{"compound": "gas-phase dissociative ionization e⁻ + GeMe3(NSi2H6) → GeMe2(NSi2H6)⁺ + CH3 + 2 e⁻", "method": "ωB97M-V//ωB97X-D3(BJ)", "remark": "not checked against measurements", "thermodynamic threshold energy at 0 K [eV]": 9.50}